First-principles data

formula  space group  system  method  remark  result
monoclinic zirconium oxide  #14  silicon substitutional on zirconium, 1×10²⁰ cm⁻³ neutral defects, Si displaced from the lattice site after relaxation  HSE06 (partly with r2SCAN force constants) + T-matrix and Boltzmann transport  the same calculation in r2SCAN missed its lab check; the host's anharmonic force constants fit less well than usual  average inverse relaxation time for phonon-defect scattering at 1.5 THz (force-constant change ΔK only) 4.6 ns⁻¹; average inverse relaxation time for phonon-defect scattering at 2 THz (force-constant change ΔK only) 19 ns⁻¹; average inverse relaxation time for phonon-defect scattering at 3 THz (force-constant change ΔK only) 160 ns⁻¹; average inverse relaxation time for phonon-defect scattering at 4 THz (force-constant change ΔK only) 150 ns⁻¹; average inverse relaxation time for phonon-defect scattering at 6 THz (force-constant change ΔK only) 170 ns⁻¹; average inverse relaxation time for phonon-defect scattering at 8 THz (force-constant change ΔK only) 190 ns⁻¹
zinc-blende InAs  F-43m  Sn on As's site, charge +1, 2 unpaired electrons, no free-carrier scattering, 1e20 defects/cm³  PBEsol (partly with r2SCAN force constants) + T-matrix and Boltzmann transport  the same calculation in r2SCAN missed its lab check on dopants that give free carriers; the defect's scattering is probably a little low; leaves out scattering by the defect's spin or reorientation; rough, as its electronic state depends on the k-points; the host's gap nearly or wholly closes in this functional  average inverse relaxation time for phonon-defect scattering at 0.5 THz (force-constant change ΔK only) 0.33 ns⁻¹; average inverse relaxation time for phonon-defect scattering at 1 THz (force-constant change ΔK only) 21 ns⁻¹; average inverse relaxation time for phonon-defect scattering at 1.5 THz (force-constant change ΔK only) 71 ns⁻¹; average inverse relaxation time for phonon-defect scattering at 2 THz (force-constant change ΔK only) 69 ns⁻¹